formula  space group  system  theory  remark  substitutional energy [eV]
A15 Nb3Ge  Pm-3n, No. 223  Al substituting for Ge, 1-in-8 replacement  r²SCAN  -  0.41
MoSeTe  P-6m2  Sb substituting for Te, 1 in 8  PBE+D3(BJ)  -  0.95
chalcopyrite CuInSe2  I-42d  Ti substituting for In, 1 in 8  MACE-MPA-0+D3(BJ) (machine-learned potential)  -  -0.65
Ti2InN MAX phase  -  S substituting for N, 1-in-8 replacement  PBE  doubtful: it includes the strain energy of another functional's geometry  2.14
Na4CaCS  P-6m2, No. 187  Cl substituting for S, 1-in-4 replacement  LDA  doubtful: it includes the strain energy of another functional's geometry  -0.52
HgIn  R-3m, No. 166  Zn substituting for In, +2.4% (0001) epitaxial strain, dopant fraction 1/16  PET-OMat-S (machine-learned potential)  -  0.36
fluorite-type CoSi2  Fm-3m, No. 225  Mn substituting for Co, 1-in-8 replacement  MACE-MPA-0 (machine-learned potential)  -  0.93
WMoS2Se2  P-6m2, No. 187  Nb substituting for W, 1-in-4 replacement  PBE+D3(BJ)  -  -0.98
Al2NP  R-3m, No. 166  Se substituting for P, 1-in-7 replacement  MACE-MPA-0 (machine-learned potential)  -  -0.51
PdCoO2 delafossite  -  Fe substituting for Co, 1-in-7 replacement  r2SCAN+rVV10  doubtful  0.08
SiC2N4  Pn-3m, No. 224  Al substituting for C, 1-in-8 replacement  RPBE  -  2.25
PdSeS  P21/c, No. 14  Sb substituting for S, 1-in-8 replacement  PBE  doubtful: it includes the strain energy of another functional's geometry  0.09
Ti2Si3C5  P3m1, No. 156  vanadium substituting for Ti (site 1 of 2), 1-in-6 replacement  PBEsol  doubtful: it includes the strain energy of another functional's geometry  0.82
Ni3PtSi4  Pm  Co substituting for Ni (site 2 of 3), 1 in 12  r²SCAN  -  -0.08
CuPt-ordered In2PAs  -  Pb substituting for In (next to 3 As and 1 P), 1-in-14 replacement  PBE  doubtful  0.99
CaBe2Ge2  Cmme, No. 67  In substituting for Ge (5-fold site), 1-in-12 replacement  PBEsol  -  1.09
Mo3ReS8  Pmm2  Cr substituting for Mo (site 3 of 3), 1 in 6  PBE+D3(BJ)  doubtful  0.76
Ta2NbGe6  C222  V substituting for Ta, 1 in 8  r²SCAN  -  0.33
Sn2GeSeTe2  P3m1, No. 156  Sb substituting for Te (next to 3 Ge and 3 Sn), 1-in-8 replacement  SevenNet-l3i5 (machine-learned potential)  -  0.66
Mo4SSe7  Pm, No. 6  Sb substituting for Se (site 5 of 7), 1-in-14 replacement  rev-vdW-DF2  -  1.89
hexagonal close-packed Re  -  substitutional Zn, 1-in-36 replacement  LDA  doubtful: it includes the strain energy of another functional's geometry  0.78
InGa3Al2N6  P3m1, No. 156  Cd substituting for Al (site 2 of 2), 1-in-6 replacement  LDA  doubtful: it includes the strain energy of another functional's geometry  5.20
G-phase Ti6Ni16Ge7  -  Hf substituting for Ti, 1-in-6 replacement  PET-OMat-S (machine-learned potential)  -  -0.44
Ga4Te2SeS  P3m1  Si substituting for Ga (site 1 of 4), 1 in 16  PET-OMAD-S (machine-learned potential)  doubtful: it includes the strain energy of another functional's geometry  1.09